Simulation summary

Within PET-OMat-S (machine-learned potential), the neutral point defect V_Y (site 2 of 3) in Y₆ScGaN₈ [#166] (48-atom cell, μ_i = μ_i(pure element)) is found to have an E_form of 8.20 eV.
The neutral point defect V_Ni in Ru₂CoNi₂Al₅ [#123] (40-atom cell, μ_i = μ_i(pure element)) was studied in optPBE-vdW (remark: doubtful: it includes the strain energy of another functional's geometry), where its E_form equals 1.37 eV.